Calculated properties

formula  symmetry  system  functional  remark  result
Ba₃Ta₂O₈  No. 166  W-on-Ta substitution, 1 in 4  HSE06  -  computed widest band gap in the vicinity of the Fermi level 5.344 eV; computed electronic gap between occupied and empty levels 0.000 eV; net spin magnetisation per cell 1 μ_B; largest on-site spin moment 0.690 μ_B
In₂SnS₅  No. 1  -  PBEsol  -  computed widest band gap in the vicinity of the Fermi level 1.327 eV; computed electronic gap between occupied and empty levels 1.327 eV
In₃GaTe₂Se₂  No. 6  neutral Cu in an interstitial position, 32-atom cell  HSE06+D3(BJ)  -  computed widest band gap in the vicinity of the Fermi level 0.627 eV; computed electronic gap between occupied and empty levels 0.000 eV
ordered PbS₀.₈₇₅Se₀.₁₂₅  No. 65  -  HSE06  -  computed widest band gap in the vicinity of the Fermi level 0.812 eV; computed electronic gap between occupied and empty levels 0.812 eV
InGa₅Al₂P₈  No. 6  neutral In on the Ga site (site 4 of 5), 32-atom cell  LDA  -  computed widest band gap in the vicinity of the Fermi level 1.266 eV; computed electronic gap between occupied and empty levels 1.266 eV
Ba₅Cr₅O₁₄  No. 164  S-on-O substitution (2-fold site), 1 in 14  HSE06  not the ground state; doubtful  computed widest band gap in the vicinity of the Fermi level 1.518 eV
TlGaF6  R-3  -  MGGAC  -  computed widest band gap in the vicinity of the Fermi level 4.134 eV; computed electronic gap between occupied and empty levels 4.134 eV
ordered InTe₀.₅Se₀.₅  No. 8  -  r²SCAN0  -  computed widest band gap in the vicinity of the Fermi level 1.711 eV; computed electronic gap between occupied and empty levels 1.711 eV